HfRh6SiP3 (P-6), C substituting for P, 16.7% C by TASK → average DOS within approximately ±0.4 eV of the Fermi level 0.395 states/eV per atom
YZrSe3 (P-1), neutral point defect V_Y, relative to the pure elements, supercell of 30 atoms by r2SCAN → formation energy 3.2 eV